DFT results

1. amorphous indium gallium oxide with an atomic In:Ga ratio of 2:1, O atom (bonded to 2 In and 2 Ga; 3.40 Å from the defect) at an O vacancy holding one H (charge +1; as H on metal; the missing O was bonded to 2 In and 1 Ga; nearest metals Ga at 1.9 Å, In at 2.0 Å, In at 2.1 Å, Ga at 3.4 Å and In at 3.6 Å): DFT (r2SCAN) (remark: such values missed their lab check; a learned potential made the glass) quadrupole coupling C_Q of ¹⁷O -2.76 MHz, field-gradient asymmetry η 0.82
2. amorphous In-Ga oxide (In:Ga = 1:5), O atom (bonded to 2 In and 1 Ga; 3.09 Å from the defect) at interstitial H (charge -1; as H on metal; nearest metals Ga at 1.7 Å, In at 2.0 Å, Ga at 3.1 Å, Ga at 3.2 Å and Ga at 3.2 Å): HSE06 on r2SCAN geometries (remark: such values missed their lab check; a learned potential made the glass; usually not the lowest form at this charge; includes a lasting rearrangement of the glass) quadrupole coupling C_Q of ¹⁷O 5.58 MHz
3. melt-quenched amorphous InGaZnO4 (quench rate 270 K/ps), O atom (bonded to 1 In and 3 Ga at 1.92 to 2.19 Å), defect-free, quenched sample 4: DFT (r2SCAN) (remark: such values missed their lab check; a learned potential made the glass) quadrupole coupling C_Q of ¹⁷O -1.37 MHz, field-gradient asymmetry η 0.89
4. amorphous indium zinc oxide with an atomic In:Zn ratio of 1:1, O atom (bonded to 1 In and 3 Zn; 3.69 Å from the defect) at interstitial H (charge -1; as H on metal; nearest metals Zn at 1.7 Å, In at 1.8 Å, Zn at 2.5 Å, In at 2.8 Å and Zn at 3.3 Å): LAK on r2SCAN geometries (remark: such values missed their lab check; a learned potential made the glass; usually not the lowest form at this charge) quadrupole coupling C_Q of ¹⁷O 1.92 MHz
5. amorphous Ga-Zn oxide (Ga:Zn = 1:1), O atom (bonded to 1 Ga and 3 Zn; 3.01 Å from the defect) at interstitial H (charge +1; as a hydroxyl; nearest metals Ga at 2.2 Å, Zn at 2.4 Å, Zn at 2.5 Å, Zn at 2.6 Å and Ga at 2.7 Å): DFT (r2SCAN) (remark: such values missed their lab check; a learned potential made the glass) quadrupole coupling C_Q of ¹⁷O 2.46 MHz, field-gradient asymmetry η 0.55
6. amorphous indium zinc oxide with an atomic In:Zn ratio of 1:2, O atom (bonded to 4 Zn at 1.92 to 2.01 Å), defect-free, quenched sample 2: LAK on r2SCAN geometries (remark: such values missed their lab check; a learned potential made the glass) quadrupole coupling C_Q of ¹⁷O 2.19 MHz
7. amorphous In-Ga oxide (In:Ga = 3:1), O atom (bonded to 2 In and 1 Ga at 1.93 to 2.18 Å), defect-free, quenched sample 4: HSE06 on r2SCAN geometries (remark: such values missed their lab check; a learned potential made the glass) quadrupole coupling C_Q of ¹⁷O 3.86 MHz
8. amorphous In-Ga-Zn oxide (In:Ga:Zn = 4:2:3), O atom (bonded to 1 Ga and 2 Zn at 1.78 to 1.97 Å), defect-free, quenched sample 5: r2SCAN with semicore states (remark: such values missed their lab check; a learned potential made the glass; the sign means little, as η is near 1) quadrupole coupling C_Q of ¹⁷O 3.89 MHz
9. In-Ga-Zn oxide (amorphous, 3:1:1 metal atomic ratio), O atom (bonded to 2 In and 1 Ga at 1.82 to 2.13 Å), defect-free, quenched sample 3: LAK on r2SCAN geometries (remark: such values missed their lab check; a learned potential made the glass) quadrupole coupling C_Q of ¹⁷O 3.82 MHz
10. In-Ga-Zn oxide (amorphous, 2:1:3 metal atomic ratio), O atom (bonded to 3 Zn at 1.93 Å), defect-free, quenched sample 2: LAK on r2SCAN geometries (remark: such values missed their lab check; a learned potential made the glass) quadrupole coupling C_Q of ¹⁷O -1.84 MHz
11. amorphous Ga2O3, O atom (bonded to 3 Ga; 2.69 Å from the defect) at an O vacancy (charge 0; the missing O was bonded to 3 Ga; nearest metals Ga at 1.6 Å, Ga at 1.6 Å, Ga at 1.9 Å, Ga at 3.4 Å and Ga at 3.5 Å): DFT (r2SCAN) (remark: such values missed their lab check; a learned potential made the glass) quadrupole coupling C_Q of ¹⁷O 6.66 MHz, field-gradient asymmetry η 0.31
12. In-Ga-Zn oxide (amorphous, 2:2:1 metal atomic ratio), O atom (bonded to 2 In, 1 Ga and 1 Zn; 3.82 Å from the defect) at interstitial H (charge -1; as a hydroxyl; nearest metals In at 2.5 Å, In at 2.7 Å, Ga at 2.8 Å, In at 2.8 Å and In at 2.9 Å): HSE06 on r2SCAN geometries (remark: such values missed their lab check; a learned potential made the glass; metals trap two of the electrons, and in HSE06 such forms are almost never as stable as charge +1) quadrupole coupling C_Q of ¹⁷O -3.44 MHz